First-principles data

TM run on BaNiGe2 [R-3m] (remark: doubtful: it includes the strain energy of another functional's geometry) finished: formation energy = -0.54 eV per atom
vdW-DF2 run on NiAs-type NbS finished: bulk modulus = 139 GPa
PET-OMAD-S (machine-learned potential) run on trigonal Ga2AlAs2P [P3m1] finished: bulk modulus = 69 GPa
DFT-PBEsol run on tetragonal RhTi4Al5 [P4/mmm] finished: lowest optical phonon at the zone centre (negative if imaginary) = 79.95 cm⁻¹
GW (G0W0@r²SCAN) run on rock-salt KBr [Fm-3m], +1.5% uniaxial strain along [111] finished: calculated band gap = 7.34 eV; vs expt.: unstrained KBr (Fm-3m): band gap = 7.6 eV
HISS run on L12 FePd3, -2.4% uniaxial strain along [110] (remark: doubtful: the cells may be in different spin or electronic states, so their differences needn't come from the stated change) finished: volume = 14.7 Å³ per atom
SCAN run on hcp Y finished: density of states within about 0.2 eV of the Fermi level = 1.837 states/eV per atom, mean Fermi velocity = 2.944 10⁵ m/s
TM run on wurtzite HgTe finished: energy relative to the P42/mnm structure = -43.45 meV/atom
vdW-DF3-opt2 run on orthorhombic B4NP2As [Pmm2], at 1 GPa finished: volume = 14.1 Å³ per atom
DFT-PBEsol run on trigonal Sn5Ge10Pb [P3m1], +1% biaxial strain in the (0001) plane finished: calculated band gap = 0.00 eV
optPBE-vdW run on rhombohedral In2Ga2PSb3 [R-3m] (remark: doubtful) finished: density of states within about 0.2 eV of the Fermi level = 0.564 states/eV per atom
DFT-HSE06 run on rhombohedral CuGePSe [R3m], +0.75% biaxial strain in the (10-10) plane finished: density of states within about 0.2 eV of the Fermi level = 0.034 states/eV per atom